Calculated properties

With DFT-PBEsol, we obtain for interstitial C in MgO (Fm-3m) (charge +4) a carbon–oxygen distance for the 4 closest oxygen neighbors of 1.42 Å, a force constant k of the C–O stretch (4 nearest O atoms) of 10.6 eV/Å², a carbon–magnesium distance for the 4 closest magnesium neighbors of 2.20 Å and a force constant k of the C–Mg stretch (4 nearest Mg atoms) of 7.6 eV/Å².